First-principles data

Within LDA, CaGe2As2 (R-3m) is found to have an electronic DOS in a window of about ±0.2 eV centered on the Fermi energy of 0.066 states/eV per atom. Within HSE06, rhombohedral Pt3In4 (R-3m) is found to have an electronic DOS in a window of about ±0.4 eV centered on the Fermi energy of 0.357 states/eV per atom.